Computed values

Task: estimate the r2SCAN result for NH4CaCl3 (space group Pmc21).
Answer: pressure coefficient of the band gap dE_g/dP 95.5 meV/GPa, calculated band-gap deformation potential dE_g/d ln V -2.62 eV, calculated volume deformation potential of the minimum direct band gap -2.62 eV and bulk modulus B 27.5 GPa